DFT results

[r2SCAN] Nb7Ni3O20 (111) (Cmmm) (remark: perhaps lowered by a distortion): γ_surf = 1.06 J m⁻²